Cl1 F1 Na1 [#139]
functional: BLYP
enthalpy of formation: -1.83 eV atom⁻¹

Bi1 O8 Sc1 V2 [#119]
functional: r²SCAN
enthalpy of formation: -2.63 eV atom⁻¹

Ta1 W3 [#71]
functional: GGA-PBEsol
enthalpy of formation: -0.09 eV atom⁻¹

Al1 O3 Y1 [#11]
functional: GGA-PBEsol
enthalpy of formation: -2.88 eV atom⁻¹
measured: Al1 O3 Y1 (perovskite, Pnma): formation enthalpy -1813.4 kJ/mol, or -3.7589 eV/atom (298 K)

Al6 O12 Te1 [#148]
functional: GGA-PBEsol
enthalpy of formation: -2.57 eV atom⁻¹

Cd7 S2 Se3 Te2 [#160]
functional: PET-OMAD-S (machine-learned potential)
enthalpy of formation: -0.50 eV atom⁻¹

Ag2 Ca1 Ga4 Y1 [#38]
functional: rMS-RPBEl
remark: doubtful: it includes the strain energy of another functional's geometry
enthalpy of formation: -0.48 eV atom⁻¹

Li1 Pt2 Ru1 [#123]
functional: r²SCAN
enthalpy of formation: -0.21 eV atom⁻¹